Simulation summary

compound & case & method & remark & result \\
\hline
amorphous HfO$_{2}$ bearing 6.7 fluorine atoms per square nanometer & reaction [C6H6N]H* + Ru(EtCp)2 → [C6H6N]Ru(EtCp)* + EtCpH (Ru(EtCp)2 = bis(ethylcyclopentadienyl)ruthenium) at a full inhibitor layer of aniline (bound by aniline → aniline*; 3.3 per nm²), less one molecule per cell,, in-plane cell area 1.19 nm², pressure of the gas 10 Pa & transition-state theory on r2SCAN+rVV10 & not checked against measurements; an unconfirmed saddle; one patch of a glass that a learned potential made; other bonds change too; the slab has a lower form; with estimated vibrations & log10 of the net rate per site in s⁻¹, ignoring competing reactions (150 °C) -25.7; log10 of the net rate per site in s⁻¹, ignoring competing reactions (250 °C) -21.0; log10 of the net rate per site in s⁻¹, ignoring competing reactions (350 °C) -17.8 \\
amorphous SiO$_{2}$ with 4.1×10¹⁴ OH/cm² & reaction O-H* + TiI4 → O-TiI3* + HI at a full inhibitor layer of (dimethylamino)trimethylsilane (bound by SiMe3(NMe2) + H* → SiC3H9* + C2H7N; 2.8 per nm²), in-plane cell area 1.45 nm², pressure of the gas 10 Pa & transition-state theory on ωB97M-V//r2SCAN+rVV10 & not checked against measurements; one patch of a glass that a learned potential made; the slab has a lower form; with estimated vibrations & log10 of the net rate per site in s⁻¹, ignoring competing reactions (250 °C) -18.5; log10 of the net rate per site in s⁻¹, ignoring competing reactions (400 °C) -14.8; log10 of the net rate per site in s⁻¹, ignoring competing reactions (550 °C) -12.5 \\
clean TiN (100) facet & dicobalt hexacarbonyl tert-butylacetylene adsorbed on a full inhibitor layer of butanethiol (bound by BuSH → C4H9S* + ½ H2; 5.6 per nm²), less one molecule per cell,, in-plane cell area 1.78 nm², pressure of the gas 10 Pa & transition-state theory on optB88-vdW//r2SCAN+rVV10 & not checked against measurements; its electronic state is in doubt; the reference layer relaxed to a lower form; with estimated vibrations & log10 of the equilibrium fractional coverage by the intact molecule, ignoring reactions (250 °C) -8.2 \\
bare tungsten(110) & reaction MoOF4 → MoF4* + O* at a full inhibitor layer of aniline (bound by aniline → C6H6N* + ½ H2; 2.7 per nm²), less one molecule per cell,, 1.48 nm² surface unit cell & optB88-vdW//r2SCAN+rVV10 & not checked against measurements; from a constrained structure, not a true saddle & transition-state energy (relative to the separated reactants) -4.10 eV; shift of the transition-state energy by the inhibitor (inhibited less uninhibited surface, each at its best site) -0.46 eV \\